Simulation summary

K2AgSb in Cmcm, -2.25% uniaxial strain along [100]
functional: r2SCAN meta-GGA
static dielectric constant ε0: 10.5